an independent-particle absorption spectrum (r2SCAN+rVV10, shifted to HSE06's gap) gives Li4CaSn4Te7 (P-3m1, no. 164) an optical birefringence at 589 nm of 0.406, a 589 nm refractive index of 5.21 and a calculated offset of the absorption edge above E_g of 0.24 eV.
an independent-particle absorption spectrum (r2SCAN+rVV10, shifted to HSE06's gap) predicts that Li11Ta3O9F4 (Cm) has an optical birefringence at 589 nm of 0.379 and a calculated offset of the absorption edge above E_g of 0.64 eV.
an independent-particle absorption spectrum (r2SCAN+rVV10, shifted to HSE06's gap) gives BaSi2Se5 (Fd-3m) an optical birefringence at 589 nm of 0.000.
an independent-particle absorption spectrum (r2SCAN+rVV10, shifted to HSE06's gap) gives Ag3TeS3I (R3m, no. 160) an optical birefringence at 589 nm of 0.144, a 589 nm refractive index of 3.09 and a calculated offset of the absorption edge above E_g of 0.23 eV.
an independent-particle absorption spectrum (r2SCAN, shifted to HSE06's gap) gives zircon-type NbBO4 an optical birefringence at 589 nm of 0.068, a 589 nm refractive index of 2.30 and a calculated offset of the absorption edge above E_g of 0.21 eV.
an independent-particle absorption spectrum (r2SCAN+rVV10, shifted to HSE06's gap) gives NaCdSb (Pnma) an optical birefringence at 589 nm of 0.572, a 589 nm refractive index of 4.24 and a calculated offset of the absorption edge above E_g of 0.28 eV.
an independent-particle absorption spectrum (r2SCAN+rVV10, shifted to HSE06's gap) gives Rb2Te2 (Pbam) an optical birefringence at 589 nm of 1.577, a 589 nm refractive index of 3.03 and a calculated offset of the absorption edge above E_g of 0.59 eV.
an independent-particle absorption spectrum (r2SCAN+rVV10, shifted to HSE06's gap) gives SnF3 (Fm-3m, no. 225) an optical birefringence at 589 nm of 0.000, a 589 nm refractive index of 1.59 and a calculated offset of the absorption edge above E_g of 0.56 eV.
an independent-particle absorption spectrum (r2SCAN+rVV10, shifted to HSE06's gap) predicts that olivine-type Ca2GeS4 has an optical birefringence at 589 nm of 0.068, a 589 nm refractive index of 2.18 and a calculated offset of the absorption edge above E_g of 0.28 eV.
an independent-particle absorption spectrum (r2SCAN, shifted to HSE06's gap) gives B8S15 (Cm) an optical birefringence at 589 nm of 0.527, a 589 nm refractive index of 1.88 and a calculated offset of the absorption edge above E_g of 0.09 eV.
an independent-particle absorption spectrum (r2SCAN, shifted to HSE06's gap) predicts that Ba3ReN4F (I4/mcm, no. 140) has an optical birefringence at 589 nm of 0.116, a 589 nm refractive index of 2.43 and a calculated offset of the absorption edge above E_g of 0.31 eV.
an independent-particle absorption spectrum (r2SCAN+rVV10, shifted to HSE06's gap) gives ordered InSe0.75S0.25 (R3m, no. 160) an optical birefringence at 589 nm of 0.135, a 589 nm refractive index of 2.94 and a calculated offset of the absorption edge above E_g of 0.09 eV.
an independent-particle absorption spectrum (r2SCAN+rVV10, shifted to HSE06's gap) gives ordered Ta0.5Nb0.5Cl4 (C2, no. 5) an optical birefringence at 589 nm of 0.481, a 589 nm refractive index of 2.34 and a calculated offset of the absorption edge above E_g of 0.54 eV.
an independent-particle absorption spectrum (r2SCAN, shifted to HSE06's gap) gives orthorhombic ZnGeN2 (Pna21) an optical birefringence at 589 nm of 0.023, a 589 nm refractive index of 2.31 and a calculated offset of the absorption edge above E_g of 0.06 eV. When ZnGeN2 (Pna21) is measured, the refractive index is 2.34 (film, at 632.8 nm, in the basal plane, TM guided mode, assumed to be n_y).
an independent-particle absorption spectrum (r2SCAN+rVV10, shifted to HSE06's gap) predicts that Sn3I8Cl12 (C2, no. 5) has an optical birefringence at 589 nm of 1.837, a 589 nm refractive index of 2.96 and a calculated offset of the absorption edge above E_g of 0.57 eV.
an independent-particle absorption spectrum (r2SCAN+rVV10, shifted to HSE06's gap) gives LaOBr2 (C2/m, no. 12) an optical birefringence at 589 nm of 0.704, a 589 nm refractive index of 2.22 and a calculated offset of the absorption edge above E_g of 0.14 eV.